Calculated properties

trigonal GeSi5C6 (space group P3m1), -3% biaxial strain in the (0001) plane by GFN1-xTB (tight binding) -> lowest optical phonon frequency at Γ (imaginary shown as negative) 103.2 cm^-1